Calculations on neutral Na on the Hf site (site 2 of 2) in rhombohedral NaBiHf2O6 [R3, No. 146] (40-atom supercell) with r2SCAN+rVV10 yield a net magnetic moment of the simulation cell (spin only) of 1 μ_B and a maximum local spin moment of 0.203 μ_B. Calculations on a neutral As vacancy (next to 2 Al and 2 Ga) in monoclinic Ga3AlPAs3 [Pc, No. 7] (32-atom supercell) with HSE06 yield a theoretical widest band gap in the vicinity of the Fermi level of 0.240 eV and a theoretical energy separation between the highest filled and lowest empty states of 0.000 eV.